Formula & Space group & Case & Theory & Remark & Result \\
\hline
CsAgTeCl$_6$ & P312 & (11$\bar{2}$0)-oriented surface, 3.5 Å thin film & GGA-PBEsol & - & electron affinity (EA) 5.7 eV \\
Li$_{20}$Ga$_4$SeS$_{15}$ & Cm & - & HSE & - & theoretical largest E$_g$ near the Fermi energy 3.862 eV; theoretical energy gap between occupied and unoccupied states 3.862 eV \\
NaMn$_3$O$_6$ & C2/m & - & MACE-MPA-0 (machine-learned potential) & - & lowest zone-centre optic mode frequency (negative when imaginary) 108.3 1/cm \\
AsNF$_2$ & Cmc2$_1$ & - & PBEsol+D3(BJ) & - & enthalpy of formation -0.9 eV/atom \\
SrAg2GaS4 & I-42m & (100) surface, 13.5 Å film & HSE & - & theoretical energy band gap 0.0 eV \\
Ti$_2$Pt$_3$Zn$_2$ & R$\bar{3}$m & Al$_{Zn}$ defect, 1 out of 8 & r²SCAN & - & energy of substitution -0.5 eV \\
InGaSTe & R3m & nanosheet, 2 monolayers & rVV10 & - & average electron effective mass 0.14 m_0 \\
Sn$_4$Bi$_2$P & R$\bar{3}$m & - & MACE-MPA-0 (machine-learned potential) & without LO-TO splitting & top zone-centre optical mode 154 1/cm \\
Lu$_2$ZrTiO$_7$ & Imma & - & HSE & doubtful: it includes the strain energy of another functional's geometry & mixing energy relative to Lu$_2$Ti$_2$O$_7$ and Lu$_2$Zr$_2$O$_7$ in the Fd$\bar{3}$m structure 1.113 meV per atom \\
KMnF$_3$ & - & (100) thin film, around 9 Å in thickness & HSE & not the ground state & electron affinity (EA) 1.8 eV \\
Rh$_5$Cu & P4/mmm & (101)-oriented surface, 7.8 Å thin film & r2SCAN+SOC & - & work function φ 4.6 eV \\
CuZnOS & P3m1 & (11$\bar{2}$0)-oriented surface, 10.0 Å thin film & DFT-LDA & - & density of electronic states g(E) within roughly 0.2 eV on either side of the Fermi level 0.477 states/eV per atom \\